First-principles data

We ran DFT-PBE on a Mg dopant on an In site in CuPt-ordered In0.5Al0.5P (1 out of 7) and found that its substitution energy is 0.2 eV.
When the (010) face of Cu2SnS3 (dicopper tin trisulfide) in Cc (thickness t = 5.7 Å) is calculated with DFT-PBE (remark: doubtful: it includes the strain energy of another functional's geometry), the surface energy is 0.5 J/m².